Crystal; Space group; Case; Method; Remark; Result; expt.
TiSiC2; R3m; ε_biax = -1% in the (0001) plane; DFT (r2SCAN); -; theoretical energy band gap 1.52 eV; -
CaMg2Sb2; P-3m1; -0.5% uniaxial deformation along [11-20]; GW (G0W0@LDA); -; theoretical smallest valence-to-conduction band gap at the same k-point 1.983 eV; -
HfZr3O8; P-4m2; ε_biax = +1.5% in the (001) plane; DFT-PBEsol; -; "a 3.632 Å; lattice parameter c 10.27 Å; theoretical density 7.113 g cm⁻³; average nearest-neighbour interatomic distance 2.086 Å; shortest O nearest-neighbour distance 2.078 Å; longest O–neighbour distance in the first coordination sphere 2.089 Å"; -
LiBiCr4O8; I-4m2; uniaxially strained by +3.6% along [100], zero transverse strain; DFT-PBEsol; doubtful; directionally averaged hole effective mass (harmonic mean) 1.943 m₀; -
wolframite-type NiWO4; -; -0.75% uniaxial deformation along [001]; DFT-PBEsol; doubtful; directionally averaged hole effective mass (harmonic mean) 1.705 m₀; -
Si; P43212; -; DFT-PBE; -; static ε_r 23.3; Si (Fd-3m): static permittivity = 11.9 (bulk)
NbRuCoAl; P4mm; -1% uniaxial deformation along [001]; DFT-PBEsol; -; lowest optical phonon frequency at Γ (imaginary shown as negative) 162.5 cm⁻¹; -
Cd3ZnSe4; Pm; +1.6% uniaxial strain along [100]; DFT (LDA); -; "directionally averaged hole effective mass (harmonic mean) 0.146 m₀; E(ε) − E(0) 1.540 meV per atom; uniaxial stress (+ tensile, − compressive) 1.207 GPa"; -
La4N2S3; Pnnm; -; SevenNet-l3i5 (machine-learned potential); -; mean atomic volume 24.1 Å³/atom; -
AlN; -; ε_biax = +0.8% in the (10-10) plane; DFT (LDA); -; "lowest optical phonon frequency at Γ (imaginary shown as negative) 238.7 cm⁻¹; mean high-frequency relative permittivity 4.440"; unstrained AlN (P63mc): electronic permittivity = 4.6
ScLuAl2O6; I-42m; -; LAK; -; theoretical energy band gap 3.64 eV; -
YAl5N6; P-3m1; -; DFT (r2SCAN); -; directionally averaged hole effective mass (harmonic mean) 0.492 m₀; -
Ga2AlSb3; P3m1; -; PBE+D3(BJ); -; mean atomic volume 28.8 Å³/atom; -
BiTaS4; P-6m2; -; PBE+D3(BJ); -; "a 3.458 Å; lattice parameter c 12.33 Å; theoretical density 6.736 g cm⁻³; average nearest-neighbour interatomic distance 2.614 Å"; -
rock-salt AgF; Fm-3m; -; WC; doubtful; density of states within about 0.2 eV of the Fermi energy 0.227 states/eV per atom; -
PtTe2; P-3m1; +3% uniaxial deformation along [0001]; r2SCAN+rVV10; -; "density of states within about 0.2 eV of the Fermi energy 0.388 states/eV per atom; avg. Fermi velocity v_F 5.274 10⁵ m/s; E(ε) − E(0) 1.735 meV per atom; uniaxial stress (+ tensile, − compressive) 0.767 GPa"; -
Cu; Fm-3m; -; DFT-PBE; doubtful; K_0 150 GPa; bulk modulus = 140 GPa (fcc)
Fe3Co2Mn; P-3m1; -; DFT-PBEsol; -; formation energy per atom 0.05 eV/atom; -
Au4InAs; F-43m; -; rSCAN; doubtful: it includes the strain energy of another functional's geometry; formation energy per atom 0.14 eV/atom; -
Zr2V; P-6m2; -; SevenNet-0 (machine-learned potential); -; formation energy per atom 0.31 eV/atom; -
NbTiSi2; Pmmm; -; SCAN; -; "density of states within about 0.2 eV of the Fermi energy 0.541 states/eV per atom; avg. Fermi velocity v_F 4.963 10⁵ m/s"; -
AuIn; P4/mmm; input structure: Cmmm, No. 65; DFT-PBE; -; K_0 69 GPa; -
CuScO2; P63mc; at 2.5 GPa; DFT-PBEsol; -; "theoretical density 5.059 g cm⁻³; average nearest-neighbour interatomic distance 2.037 Å; average distance from the Sc site to its 4 nearest neighbors 2.043 Å"; -
γ-AlH3; -; biaxially strained by -4.5% in the (010) plane, cell otherwise fixed; PET-OMat-S+D3(BJ) (machine-learned potential); -; "E(ε) − E(0) 13.36 meV per atom; average in-plane stress (σ_xx + σ_yy)/2 (tensile > 0) -5.454 GPa"; -